Sc2NS (space group P63/mmc) by DFT (r2SCAN) → zz component of the Sc electric-field-gradient tensor in its principal axis system -0.01 ×10²¹ V/m², zz component of the N electric-field-gradient tensor in its principal axis system 0.11 ×10²¹ V/m², N quadrupolar asymmetry parameter ηQ 0.00, magnitude of the N quadrupole coupling constant 0.056 MHz, highest NQR transition frequency for N 0.042 MHz, zz component of the S electric-field-gradient tensor in its principal axis system 3.12 ×10²¹ V/m²